Al₂Cu₂PdIrZr₂ in P4̄m2, tetragonal / DFT (r2SCAN) / DOS(EF) 0.50 per eV per atom
Li3TlMg4F12 in Im-3 / hybrid DFT (HSE06) / calculated energy band gap 6.8 eV